First-principles data

crystal	space group	case	functional	remark	result
ZnGaSnSb3	Imm2	(010) surface, 8.9 Å film	PBEsol	-	mean distance to the nearest neighbour 2.670 Å; distance between the film's outermost nuclei 7.194 Å; shortest distance between two atoms 2.613 Å
Ge₂O₃	-	sulfur replacing oxygen (S_O) in a sheet, 1 in 18	rMS-RPBEl	doubtful	ionization potential 5.88 eV
CaP₄	P2₁/c	neutral phosphorus monovacancy (V_P) (3-fold site), 30-atom cell	HSE06	-	mean outward shift of the defect site's first shell of neighbours -0.202 Å; largest shift of a host atom 0.799 Å
La₄N₂O	R-3m	-	r2SCAN	-	formation energy -1.78 eV per atom
As₃Ga₆N₂P	P1	oxygen replacing nitrogen (O_N) (site 2 of 2), 1 in 4	MACE-MPA-0 (machine-learned potential)	-	substitution energy -2.78 eV
Bi₂NiZr₄(101) slab	I4/mcm	6.9 Å film	HSE06	-	density of states within about 0.2 eV of the Fermi level 0.622 states/eV per atom
Al₃MgRu₂(101) slab	P4/mmm	11.7 Å film	r2SCAN	-	work function 3.87 eV
B₂CaPt₆	P-31m	neutral carbon interstitial (Cᵢ), 27-atom cell, from the pure elements	r2SCAN+SOC	doubtful: it includes the strain energy of another functional's geometry	formation energy 2.27 eV